DFT-PBEsol run on GdCr4C4 (I4/m) finished: density ρ = 7.226 g/cc, average nearest-neighbor distance = 1.975 Å, length of lattice vector a = 7.735 Å, length of lattice vector c = 3.175 Å, average distance from the Gd site to its 8 nearest neighbors = 2.591 Å
WC run on Sr2RhCdN (P4/mmm) finished: calculated band gap = 0.00 eV
DFT-PBEsol run on Nb4WCr3N4 (Amm2), +0.5% uniaxial strain along [100] finished: mean atomic volume = 11.3 Å³ per atom
DFT-r2SCAN run on Ca2Cu2ZnO2S2 (I4/mmm), (100) in-plane biaxial strain of -3% finished: mean atomic volume = 14.0 Å³ per atom